Simulation summary

We ran r²SCAN+U on the (1 0 1) surface plane of orthorhombic BaMnO<sub>4</sub>B [Pnma, No. 62] (outermost layer O (out of BaO<sub>3</sub>), subsurface B, Ba, BaO<sub>2</sub> (out of BaO<sub>3</sub>) and O) and found that its specific surface energy is 0.8 J m-2.

We ran r²SCAN+rVV10 on the (20-1) surface of monoclinic VTe2 [C2/m] (ending in 2 Te over Te) and found that its specific surface energy is 0.2 J m-2.

We ran r²SCAN+rVV10 on the (0 0 1) surface plane of tetragonal ordered Ga<sub>0.5</sub>Al<sub>0.5</sub>Sb [I-42d, No. 122] (outermost layer a half-occupied layer of Sb, subsurface GaAl) and found that its specific surface energy is 0.9 J m-2.

We ran DFT (r2SCAN) on the (0 1 0) surface plane of monoclinic Ga<sub>2</sub>MgS<sub>4</sub> [C2/c, No. 15] (outermost layer MgS<sub>2</sub>, subsurface Ga<sub>2</sub>S<sub>2</sub>) and found that its specific surface energy is 0.5 J m-2.

When the (0 1 0) surface plane of orthorhombic FeMnGe [Pmmn, No. 59] (outermost layer FeMnGe, subsurface FeMnGe) is calculated with DFT (r2SCAN), the specific surface energy is 1.7 J m-2.

When the (1 0 0) surface plane of monoclinic MoCu<sub>3</sub>La<sub>4</sub>O<sub>12</sub> [P2<sub>1</sub>/m, No. 11] (outermost layer 4 O, subsurface 2 Cu) is calculated with DFT (r2SCAN), the specific surface energy is 0.6 J m-2.

When the (0 0 1) surface plane of monoclinic Ta<sub>2</sub>Sr<sub>3</sub>O<sub>8</sub> [C2/c, No. 15] (outermost layer a half-occupied layer of Sr, subsurface O, O, Ta, O, O, Sr, O, O, Ta, O, O, 2 Sr and O) is calculated with DFT (r2SCAN), the specific surface energy is 0.9 J m-2.

When the (4 0 -3) surface plane of monoclinic WTa<sub>10</sub> [C2/m, No. 12] (outermost layer WTa10, subsurface WTa10) is calculated with DFT (r2SCAN), the specific surface energy is 2.6 J m-2.